Simulation summary

Pb2Zn3S2Se3 in R3m
functional: r²SCAN50
calculated minimum direct band gap: 3.845 eV

ordered Zr0.5Ti0.5S2 in P-3m1, (0001) in-plane biaxial strain of -1.5%
functional: PBEsol0
calculated minimum direct band gap: 1.897 eV